[LDA] NiIrBa2O6 (Fm-3m), +3% equibiaxial strain in (001), other strain components zero: net moment = 0.43 μB/atom
[AK13] Mg5NiO6 (C2/m): net moment = 0.17 μB/atom
[PBEsol] AlPt2V (Fm-3m), using the VNi2Al cell parameters (remark: doubtful: two programs disagree under PBEsol): net moment = 0.01 μB/atom
[BEEF-vdW] CuMoFr2I6 (Fm-3m) (remark: not the ground state): net moment = 0.30 μB/atom
[PBEsol] ErNaO2 (I41/amd): net moment = 0.75 μB/atom
[WC] FeReB2 (Amm2), using the MnFeB2 cell parameters: net moment = 0.30 μB/atom
[LDA] Zr2VSe6 (P-31m): net moment = 0.13 μB/atom
[BEEF-vdW] Ir7Fe (Fm-3m), pressure: 10 GPa (remark: not the ground state): net moment = 0.49 μB/atom